Computed values

cubic NiP2 (space group Pa-3) | r2SCAN | occupied Ni d-state mismatch relative to copper: 0.31 eV
B1 C1 U2 (space group Cmcm) | PBE | calculated band gap: 0.00 eV
La1 Re2 Ru2 Si2 (space group Cmmm), no spin | r2SCAN | mass per unit volume: 10.87 g cm⁻³ | E$_{coh}$: 6.50 eV/atom | D(E$_{F}$): 0.255 per eV per atom
Cs2 P4 S11 (space group C2) | r2SCAN+rVV10 | heat of formation: -0.59 eV/atom
LiTlO2 (space group I41/amd), compare: structure | LDA against the same structure | relative energy ΔE$_{LDA}$ with respect to the trial's reported lower-energy structure: 38 meV per atom
Na2TiTeO6 (space group R3) | r2SCAN+rVV10 | calculated band gap: 3.25 eV
O1 S1 Ti3 (space group Pnma), no spin | PBE | calculated band gap: 0.00 eV
post-aragonite barium carbonate | PBE | heat of formation: -2.21 eV/atom [experimental value: BaCO3 (witherite, Pnma): formation enthalpy -1213 kJ/mol (298 K)]
Ga1 O6 Pb2 Ta1 (space group Fm-3m), no spin | r2SCAN | G: 89 GPa | modulus of elasticity: 231 GPa
K1 Li1 S1 (space group F-43m) | PBE | mass per unit volume: 1.97 g cm⁻³ | energy relative to competing phases: 292 meV per atom | E$_{coh}$: 2.80 eV/atom
Fe1 O3 Sc1 (space group Pnma) | r2SCAN+U | heat of formation: -2.80 eV/atom
Cl8 Re1 Tc1 (space group Pc) | r2SCAN+rVV10 | largest atomic magnetic moment: 1.33 Bohr magnetons | magnetization: 0.20 T
Ba1 Er3 N1 O4 (space group Cmc2$_{1}$) | PBE (remark: 4f moments left out) | net magnetization: 0.00 Bohr magnetons per atom
As2 Mn1 O6 (space group C2/c) | r2SCAN+U | cell volume per atom: 13.6 Å³ per atom
Cs4 F12 Mn3 (space group Cmmm) | r2SCAN+U | cell volume per atom: 17.6 Å³ per atom
Be2 Eu1 Ge2 Li2 (space group R-3m) | r2SCAN+rVV10 | orientationally averaged coefficient of linear thermal expansion α$_{L}$ at 300 K from fully quasiharmonic r²SCAN calculations: 15.6 ppm/°C | percentage of the positive CTE contribution offset by negative-Grüneisen modes at 300 K (r2SCAN): 1 %